| Compound | Space group | Case | Theory | Cell parameter a [Å] | Unit cell dimension c [Å] | Density [g/cm^3] | ⟨d_NN⟩ [Å] | Shortest V–X distance (X in the first shell) [Å] | Distance from vanadium to the furthest atom in its first coordination sphere [Å] |
|---|---|---|---|---|---|---|---|---|---|
| TaNbVN3 | P3m1 | under uniaxial strain of +1.5% in the [0001] direction | DFT-LDA | 2.843 | 8.405 | 10.35 | 2.141 | 2.090 | 2.097 |